{"formula": "IGZO", "sg": "P2/m", "case": "complex of substitutional Sn on the In site and substitutional Al on the Ga site, Ga/Zn row ordering, q = +1, In site with 6 In–O bonds of 2.17–2.23 Å", "xc": "r2SCAN", "Bader charge of one O atom 0.9 Å from the defect center [e]": -1.40, "Bader charge of one O atom 2.0 Å from the defect center [e]": -1.44, "O Bader charge averaged over 2 atoms located 2.5 Å from the center of the defect [e]": -1.28, "O Bader charge averaged over 2 atoms located 2.9 Å from the center of the defect [e]": -1.44, "O Bader charge averaged over 2 atoms located 3.0 Å from the center of the defect [e]": -1.28, "Bader charge of one O atom 3.7 Å from the defect center [e]": -1.37}